Simulation summary

[DFT-PBEsol] fluorite-type PtSn2: lowest optical phonon at the zone centre (negative if imaginary) = 130.3 cm⁻¹
[DFT (LDA)] InGaSe2 (R3m, rhombohedral), biaxially strained by +1% in the (0001) plane: lowest optical phonon at the zone centre (negative if imaginary) = 47.16 cm⁻¹
[DFT-PBE] Mg2AsCl (P3m1, trigonal): lowest optical phonon at the zone centre (negative if imaginary) = 62.49 cm⁻¹
[PET-OMAD-S (machine-learned potential)] Co4GeSi3 (R3), at 3 GPa: lowest optical phonon at the zone centre (negative if imaginary) = 179.2 cm⁻¹
[SevenNet-0 (machine-learned potential)] TlTcO4 (I4_1/a, tetragonal): lowest optical phonon at the zone centre (negative if imaginary) = 28.38 cm⁻¹
[DFT (r2SCAN)] CdHg3S3Se (Amm2, orthorhombic): lowest optical phonon at the zone centre (negative if imaginary) = 18.27 cm⁻¹
[DFT-PBE] HgZnS2 (R3m, rhombohedral), biaxially strained by +2% in the (0001) plane: lowest optical phonon at the zone centre (negative if imaginary) = 39.90 cm⁻¹
[DFT-PBEsol] K2ClBr (R-3m), on the lattice of Tl2ClBr: lowest optical phonon at the zone centre (negative if imaginary) = 81.23 cm⁻¹, mean electronic relative permittivity = 2.486, long-wavelength refractive index (mean over directions) = 1.577, birefringence (extraordinary less ordinary index) = -0.003
[DFT (r2SCAN)] Al3PAs2 (Imm2, orthorhombic): lowest optical phonon at the zone centre (negative if imaginary) = 103.7 cm⁻¹, mean electronic relative permittivity = 7.911, long-wavelength refractive index (mean over directions) = 2.813
[DFT (r2SCAN)] Ag3NO4 (P-43n, cubic): lowest optical phonon at the zone centre (negative if imaginary) = -53.33 cm⁻¹
[MACE-MPA-0 (machine-learned potential)] Zr2CO (P4/mmm, tetragonal): lowest optical phonon at the zone centre (negative if imaginary) = 148.5 cm⁻¹
[rVV10] TiSnS4 (P2/m, monoclinic): lowest optical phonon at the zone centre (negative if imaginary) = -107.6 cm⁻¹
[DFT-PBE] FeSe, sheet, -1.5% biaxial strain in its plane (remark: doubtful): lowest optical phonon at the zone centre (negative if imaginary) = 143.5 cm⁻¹
[SevenNet-0 (machine-learned potential)] Ge3HfF10 (Pmmm): lowest optical phonon at the zone centre (negative if imaginary) = -278.3 cm⁻¹
[SevenNet-0 (machine-learned potential)] MnFe2Pt (P3m1, trigonal): lowest optical phonon at the zone centre (negative if imaginary) = 45.22 cm⁻¹
[DFT-PBEsol] KLiO2 (P63/mmc): lowest optical phonon at the zone centre (negative if imaginary) = -177.1 cm⁻¹
[PET-MAD-S 1.6 (machine-learned potential)] InZnAlO4 (R3m, rhombohedral): lowest optical phonon at the zone centre (negative if imaginary) = 77.91 cm⁻¹
[DFT-PBEsol] Pb2ZrTiO6 (P4/mmm, tetragonal): lowest optical phonon at the zone centre (negative if imaginary) = -209.2 cm⁻¹
[MACE-MPA-0 (machine-learned potential)] La5YO9 (P3m1): lowest optical phonon at the zone centre (negative if imaginary) = 47.19 cm⁻¹
[MACE-MPA-0 (machine-learned potential)] HfW2CN2 (P-3m1): lowest optical phonon at the zone centre (negative if imaginary) = 54.87 cm⁻¹
[PET-OMAD-S (machine-learned potential)] AlGa3P3N (R3m, rhombohedral): lowest optical phonon at the zone centre (negative if imaginary) = 109.1 cm⁻¹
[DFT (r2SCAN)] Heusler LuCu2In (Fm-3m, cubic), P = 15 GPa: lowest optical phonon at the zone centre (negative if imaginary) = 153.5 cm⁻¹
[GFN1-xTB (tight binding)] SnSi3 (P-4m2, tetragonal), lattice parameters set to Si3Ge values: lowest optical phonon at the zone centre (negative if imaginary) = 27.40 cm⁻¹
[DFT-PBE] In2GaPSb2 (P3m1, trigonal): lowest optical phonon at the zone centre (negative if imaginary) = 34.98 cm⁻¹